Simulation summary

Q: What does LAK on r2SCAN geometries give for an O atom (bonded to 2 Ga and 1 Zn; 2.60 Å from the defect) at an O vacancy (charge +2; the missing O was bonded to 3 In and 1 Ga; nearest metals In at 2.1 Å, Ga at 2.3 Å, In at 2.5 Å, In at 3.0 Å and Ga at 3.3 Å) in amorphous InGaZnO4 (remark: such values missed their lab check; a learned potential made the glass; includes a lasting rearrangement of the glass; the sign means little, as η is near 1)?
A: The oxygen-17 quadrupolar coupling C_Q is 4.03 MHz.